## tetragonal CaLa2Cu2O6 [I4/mmm, No. 139]
PBE results
average DOS within approximately ±0.4 eV of the Fermi level: 0.169 states/eV per atom

## Al5P4As [I-4], -1.2% uniaxial strain along [001]
HSE06@PBE results
calculated lowest direct band-gap energy E_dir: 2.754 eV